crystal & space group & system & method & remark & result \\
\hline
HfSnS3Se & P-1 & Cl incorporated on the Se sublattice, 1 out of 4 & SevenNet-l3i5+D3(BJ) (machine-learned potential) & - & energy of substitution -1.01 eV \\
In5AsSb4 & Imm2 & - & DFT (r2SCAN) & - & average volume per atom 33.8 Å³ per atom \\
TlCr5S8 & C2/m & neutral S vacancy (site 3 of 4), 28-atom cell & DFT (LDA) & not the ground state & net spin magnetic moment per cell 31.98 μ_B; largest atomic spin magnetic moment 3.673 μ_B \\
AuBiO2 & - & (001) film, about 12 Å thick (on the ordered crystal's own axes) & DFT (LDA) & - & ionization potential 5.06 eV \\